{"formula": "gas-phase reaction HfCp2Cl2 + SiH3OH → Hf(OSiH3)Cp2Cl + HCl", "case": "second reactant: a molecular model of a lone silanol, in its smallest model; surface modeled: silica", "xc": "ωB97X-D3(BJ)", "reaction entropy ΔSr (298 K, 1 bar) [J/(mol K)]": -18.4, "change in zero-point energy on reaction [kJ/mol]": -9.5}
{"formula": "substitutional N at the O site in a-InGaZnO with In:Ga:Zn = 1:3:2", "case": "at an O site originally bonded to Ga at 1.82 Å, Zn at 1.99 Å, Zn at 2.00 Å, Zn at 2.02 Å", "xc": "DD-PBE0", "remark": "a learned potential made the glass; not checked against measurements, and a related check on crystals missed; a single hole may be bound too weakly; one site in one model", "(+/0) charge transition level below the CBM [eV]": 1.54, "(0/-) charge transition level below the CBM [eV]": 1.91, "(+/0) charge transition level above the VBM [eV]": 2.37, "(0/-) charge transition level above the VBM [eV]": 2.01}
{"formula": "gaseous Mo(allyl)(CO)", "case": "name: (allyl)(carbonyl)molybdenum", "xc": "PBE0-D3(BJ)//ωB97X-D3(BJ)", "remark": "a ground state's spin is unsure", "quartet-state electronic energy with respect to the doublet state [eV]": 0.01, "electronic energy of the sextet relative to the doublet [eV]": 0.28}
{"formula": "reaction Fe(C6H6)(g) → Fe(g) + C6H6(g)", "xc": "B2GP-PLYP-D3(BJ)//ωB97X-D3(BJ)", "remark": "not checked against measurements", "BDE at 0 K [eV]": 0.18}
{"formula": "monoclinic (P21/c) ZrO2 with La on 6.25% of the cation sites and Ta on 6.25% of the cation sites", "case": "clamped to the polar phase's (001) plane at 0% biaxial strain, in its own lowest orientation, one quasi-random Zr28La2Ta2O64 cell", "xc": "DFT-r2SCAN", "remark": "not checked against measurements", "pseudocubic lattice parameter, shortest axis [angstrom]": 5.108, "length of the middle pseudocubic axis [angstrom]": 5.309, "longest pseudocubic lattice constant [angstrom]": 5.332}
{"formula": "Si(100)-(2×1), with one H on each dimer atom", "case": "surface Si atom (bonded to 3 Si, and to Co of the adsorbate; 0.2 Å below the adsorbate-free surface's top heavy atom; one of 2 alike) beside the adsorbed product of the step Si-H* + CoCp2 → Si-Co(C5H5)* + CpH, coverage 0.85 per nm²", "xc": "r²SCAN ΔSCF on r²SCAN+rVV10 geometries", "remark": "its lab check passed, but had no case like this; the product may have lower forms", "Si 2p3/2 core-level binding energy (CLBE, from the surface's pre-adsorption vacuum level, aligned to one measured peak) [eV]": 103.64, "EB(Si 2p3/2) − EB(substrate Si 2p3/2) [eV]": -0.21, "Si 2p3/2 core-level shift excluding final-state screening, relative to the same line of the substrate [eV]": -0.06, "final-state relaxation term in BE(Si 2p3/2) − BE(substrate Si 2p3/2) [eV]": -0.15}
{"formula": "bare Cu(111) surface", "case": "ordered monolayer of the phosphonic acid C6H7O3P (R-PO(OH)2 → RPO3H* + ½ H2, R = phenyl), 4.55 molecules per nm², 2 per cell", "xc": "BEEF-vdW on rev-vdW-DF2 geometries", "remark": "not checked against measurements", "ΔE_rxn per molecule (vs uncoated surface + gas, negative if favourable) [eV]": -1.01, "φ (uncoated substrate) [eV]": 4.99}
{"formula": "amorphous InZnO_x (In/Zn = 5/1)", "case": "Zn atom (bonded to 4 O at 1.91 to 2.03 Å), defect-free, quenched sample 1", "xc": "LAK on r²SCAN geometries", "remark": "such values missed their lab check; a learned potential made the glass", "⁶⁷Zn C_Q [MHz]": 19.7}
{"formula": "Al(NMe2)3 adsorbed on bare CoSi2(111), ending in a Si-Co-Si trilayer", "case": "coverage 0.91 per nm², intact", "xc": "r²SCAN+rVV10", "remark": "not checked against measurements; counts from the monomer, though the vapour can be largely dimers", "adsorption energy E_ads (negative = exothermic) [eV]": -3.48}
{"formula": "isolated neutral Br–Mo atom pair", "case": "lowest electronic state found, relative to the separate atoms", "xc": "scalar-relativistic PBE0", "remark": "not checked against measurements", "interaction energy ΔE_int at 1.3 Å [eV]": 50.05, "interaction energy ΔE_int at 1.4 Å [eV]": 32.15, "interaction energy ΔE_int at 1.5 Å [eV]": 20.31, "interaction energy ΔE_int at 1.6 Å [eV]": 12.23, "interaction energy ΔE_int at 1.8 Å [eV]": 2.894, "interaction energy ΔE_int at 2 Å [eV]": -1.250}
{"formula": "Y-doped polar orthorhombic ZrO2 (Pca2₁) with Y on 6.25% of cation sites and charge-compensating vacancies on 1.56% of O sites", "case": "(111) film at +1% biaxial strain, one quasi-random Zr30Y2O63 cell, single domain, axis 1 the long one and 3 along the polarization as counted from fluorite", "xc": "DFT-PBEsol", "remark": "not checked against measurements", "elastic constant C44 [GPa]": 73, "elastic constant C55 [GPa]": 63, "elastic constant C66 [GPa]": 98}
{"formula": "4H-SiC", "case": "B-Cl pair (B_C–Cl_C), 4H polytype, charge +2, Cs symmetry", "xc": "HSE06 at r²SCAN's lattice", "interatomic distance d_B–Si from the defect B, averaged over 3 adjacent Si atoms [angstrom]": 1.891}